Computed values

r2SCAN gives Cs2PbTe2 in Ibam a density of 4.69 g/cm³, an energy above competing phases of 5 meV/atom and a cohesive energy of 2.72 eV/atom.

r2SCAN gives La4Mg6IrSn6 in Im-3m a density of 6.27 g/cm³, a cohesive energy of 3.65 eV/atom and a states at Fermi level of 0.346 per eV per atom.

r2SCAN predicts that Al2Ge2O7 in P21/c has a density of 4.14 g/cm³ and a cohesive energy of 5.60 eV/atom.

r2SCAN predicts that CsPt2Ge2 in Fmmm has a density of 8.42 g/cm³, an energy above competing phases of -43 meV/atom, a cohesive energy of 4.47 eV/atom and a states at Fermi level of 0.24 per eV per atom.

Experiment gives Ag2ZnSiS4 (Pc) a density of 4.366 g/cm³ (monoclinic, calculated from X-ray cell). r2SCAN predicts that wurtzite-kesterite Ag2ZnSiS4 has a density of 4.36 g/cm³, an energy above competing phases of -16 meV/atom and a cohesive energy of 3.56 eV/atom.

revTPSS predicts that ReIrAl3 in I41/amd has a density of 11.03 g/cm³ and a states at Fermi level of 0.31 per eV per atom.

r2SCAN predicts that strontium tetrafluoroberyllate (SrBeF4) in I41/a has a density of 3.90 g/cm³, an energy above competing phases of 17 meV/atom and a cohesive energy of 5.43 eV/atom.

Experimentally, Dy2O3 (cubic, Ia-3) has a density of 8.17 g/cm³ (theoretical density). r2SCAN gives dysprosium(III) oxide (Dy2O3) in P-3m1 a density of 9.22 g/cm³ and an energy above competing phases of 44 meV/atom.

r2SCAN gives BaMoO2F4 in P1 a density of 4.87 g/cm³, an energy above competing phases of -50 meV/atom and a cohesive energy of 5.24 eV/atom.

When OsAs2 (Pnnm) is measured, the density is 11.191 g/cm³ (loellingite). r2SCAN predicts that omeiite (OsAs2) has a density of 11.04 g/cm³, an energy above competing phases of -184 meV/atom and a cohesive energy of 4.90 eV/atom.

r2SCAN+rVV10 predicts that KScGeO4 in Pnma has a density of 3.39 g/cm³, an energy above competing phases of 77 meV/atom and a cohesive energy of 5.52 eV/atom.

r2SCAN+rVV10 gives BaAuC8 in Pmmm a density of 5.62 g/cm³, an energy above competing phases of 60 meV/atom, a cohesive energy of 6.89 eV/atom and a states at Fermi level of 0.18 per eV per atom.

r2SCAN predicts that YZr2Nb4Ge2Si2 in Immm has a density of 6.70 g/cm³, a cohesive energy of 5.99 eV/atom and a states at Fermi level of 0.77 per eV per atom.

r2SCAN gives Ni4Ga3Si in R3 a density of 8.22 g/cm³, an energy above competing phases of 36 meV/atom, a cohesive energy of 4.40 eV/atom and a states at Fermi level of 0.24 per eV per atom.

In the lab, CuInGeS4 (tetragonal) shows a density of 4.0777 g/cm³ (calculated from lattice parameters, X-ray). r2SCAN+rVV10 predicts that CuInGeS4 in I-4 has a density of 4.24 g/cm³, an energy above competing phases of 7 meV/atom and a cohesive energy of 3.85 eV/atom.

r2SCAN+rVV10 gives RbCuBeTe2 in Cmme a density of 5.30 g/cm³ and a cohesive energy of 3.37 eV/atom.

r2SCAN+rVV10 gives In3Se4 in R-3m a density of 5.90 g/cm³, an energy above competing phases of 37 meV/atom, a cohesive energy of 3.31 eV/atom and a states at Fermi level of 0.25 per eV per atom.

r2SCAN gives Co2GaGe in P21 a density of 8.91 g/cm³, an energy above competing phases of 23 meV/atom, a cohesive energy of 4.17 eV/atom and a states at Fermi level of 0.28 per eV per atom.

r2SCAN predicts that Ca3CdO4 in P2/c has a density of 4.55 g/cm³, an energy above competing phases of 1 meV/atom and a cohesive energy of 5.07 eV/atom.

r2SCAN predicts that MoTeO6 in P-1 has a density of 5.50 g/cm³, an energy above competing phases of 12 meV/atom and a cohesive energy of 4.61 eV/atom.

optB86b-vdW gives Na2MgSbBr in P4/nmm a density of 3.25 g/cm³ and an energy above competing phases of 31 meV/atom.

r2SCAN gives ScRu2B2 in Fddd a density of 6.66 g/cm³, an energy above competing phases of 177 meV/atom, a cohesive energy of 6.32 eV/atom and a states at Fermi level of 0.23 per eV per atom.

revTPSS predicts that NiCu2Al3 in P-3m1 has a density of 5.95 g/cm³ and a states at Fermi level of 0.19 per eV per atom.

r2SCAN gives W2NiPt3 in Pmm2 a density of 19.31 g/cm³, an energy above competing phases of 9 meV/atom, a cohesive energy of 6.55 eV/atom and a states at Fermi level of 0.55 per eV per atom.